o-HfO2 (space group Pca21, No. 29), F(O)-C(O), charge +2, spin 1/2, on the O site with 3 Hf at a mean 2.10 Å and the O site with 3 Hf at a mean 2.10 Å, about C1 symmetry, nucleus: Hf with 6 O at 2.09 to 2.30 Å and 1 C at 2.23 Å, 2.23 Å from the atom with the most spin; HSE06 (remark: the electron may be partly the host's own); N↑ − N↓ in the atom's Voronoi cell 0.043 electrons; spin-up minus spin-down s occupation in the atom's PAW sphere 0.001 electrons; integrated p spin density inside the atomic PAW sphere 0.003 electrons; d-orbital spin population in the atom's PAW sphere 0.032 electrons